Simulation summary

| Compound | System | Method | Remark | Result |
|---|---|---|---|---|
| Q³ α-cristobalite SiO$_2$(101) surface (4.9 SiOH nm⁻²) | band of the Si-O stretch of OH bonded to Hf and Si (one mode per cell) at the reacting site after the step Hf-O-H* + SiMe3(NMe2) → Hf-O-SiMe3* + HNMe2 (earlier: HfCl4 binds at O-H and loses Cl as HCl, then H2O replaces the grafted group's Cl with OH, releasing HCl (three times)), simulation cell of 1.6 nm² | DFT (PBEsol) | not checked against measurements; another conformer than in r2SCAN+rVV10; a dipole slope is far from the other methods'; the product may have lower forms; rough, from few k-points | in-plane infrared intensity I$_x$ + I$_y$ per cell 55 km/mol |
| (0001)-oriented β-Si$_3$N$_4$ with 6.0 NH$_2$ and 6.0 NH surface species per nm² | band of the N-H stretch of NH bonded to two Si (one mode per cell) at the reacting site after the step N-H* + HfCl4 → N-HfCl3* + HCl, simulation cell of 1.5 nm² | DFT (PBEsol) | not checked against measurements; the product may have lower forms; rough, from few k-points | in-plane infrared intensity I$_x$ + I$_y$ per cell 15 km/mol |
| otherwise H-covered Si(110) | band of the bend of SiH bonded to Ge and two Si (2 modes per cell) beside the reacting site before the step BH3(g) → BH2* + H* (at two bonded surface atoms (bare Ge and bare Ge)), 1.3 nm² cell | r2SCAN+rVV10 | not checked against measurements | integrated IR absorption intensity per cell, polarised along the surface normal 1.3 km/mol |
| AlN(10-10), with one NH2 on each top Al and one H on each top N | band of the antisymmetric N-H stretch of NH2 bonded to Hf (2 modes per cell) at the reacting site before the step N-H* + N-Hf(NH2)3* → (N)2Hf(NH2)2* + NH3 (earlier: HfCl4 binds at N-H and loses Cl as HCl, then NH3 replaces the grafted group's Cl with NH2, releasing HCl (three times)), 0.9 nm² cell | r2SCAN+rVV10 | not checked against measurements | integrated IR absorption intensity per cell, polarised along the surface normal 1.9 km/mol |
| hydroxylated monoclinic HfO$_2$($\bar{1}$11) with terminal and bridging OH densities of 2.3 and 2.3 nm⁻² respectively | band of the bend of OH bonded to two Hf (the 2nd highest in wavenumber of 4 such; one mode per cell) at the reacting site after the step O-H* + SiCl4 → O-SiCl3* + HCl, simulation cell of 1.3 nm² | DFT (PBEsol) | not checked against measurements; the product may have lower forms; rough, from few k-points | in-plane infrared intensity I$_x$ + I$_y$ per cell 130 km/mol |
| InGaZnO$_4$ (amorphous, surface OH: 6.9 nm⁻²) | band of the bend of OH bonded to Ga (the lower in wavenumber of 2 such; one mode per cell) at the reacting site before the step O-H* + WF6 → O-WF5* + HF, simulation cell of 1.2 nm² | DFT (PBEsol) | not checked against measurements; one small patch, and a learned potential made the glass; rough, from few k-points | in-plane infrared intensity I$_x$ + I$_y$ per cell 87 km/mol |
| bare Ru(0001) surface | band of the symmetric C-H stretch of CH3 bonded to Al (one mode per cell) at the reacting site before the step AlMe2* → AlMe* + Me* (earlier: AlMe3 monomer dissociates at its bond to Me), simulation cell of 1.0 nm² | rev-vdW-DF2 | not checked against measurements; one Me had left the Al atom beforehand, which the equation doesn't show; other bonds also changed, which the equation doesn't show | integrated IR absorption intensity per cell, polarised along the surface normal 4.5 km/mol |
| Mo(110) with a (2×1) half-layer of O in threefold hollows | band of the symmetric Mo-S stretch of SH bonded to three Mo (one mode per cell) at the reacting site after the step H2S → SH* + H* (H2S dissociates at a bond to H), simulation cell of 1.1 nm² | r2SCAN+rVV10 | not checked against measurements; the product may have lower forms | integrated IR absorption intensity per cell, polarised along the surface normal 1.6 km/mol |
| bare Ir(111) surface | band of the scissor of CH2 bonded to C and Ir (mixed with the antisymmetric deformation of CH3 bonded to C; one mode per cell) at the reacting site before the step Et* + H* → C2H6 (earlier: C2H6 dissociates at a bond to H), simulation cell of 1.0 nm² | rev-vdW-DF2 | not checked against measurements | integrated IR absorption intensity per cell, polarised along the surface normal 0.0 km/mol |
| hydroxyl-terminated bixbyite Y$_2$O$_3$(111) with 3.1 bridging OH groups per square nanometer | band of the Y-O stretch of O bonded to Mo and Y (mixed with the Mo-Cl stretch of Cl bonded to Mo; one mode per cell) at the reacting site after the step O-H* + MoO2Cl2 → O-MoO2Cl* + HCl, simulation cell of 1.9 nm² | rev-vdW-DF2 | not checked against measurements; the product may have lower forms | integrated IR absorption intensity per cell, polarised along the surface normal 6.2 km/mol |
| bare Cu(111) | band of the rock of CH3 bonded to C (mixed with the C-C stretch of CH3 bonded to C; one mode per cell) at the reacting site after the step EtSH → SEt* + H* (EtSH dissociates at a bond to H), 0.9 nm² cell | r2SCAN+rVV10 | not checked against measurements; the product may have lower forms | integrated IR absorption intensity per cell, polarised along the surface normal 2.5 km/mol |
| Si0.5Ge0.5(100), with OH on each dimer's Si and H on its Ge, on alternate sides of the row | band of the C-H stretch of CH3 bonded to N (one mode per cell) at the reacting site after the step O-H* + Hf(NMe2)4 → O-Hf(NMe2)3* + HNMe2, 1.2 nm² cell | rev-vdW-DF2 | not checked against measurements; one random arrangement of the alloy; the product may have lower forms | integrated IR absorption intensity per cell, polarised along the surface normal 0.4 km/mol |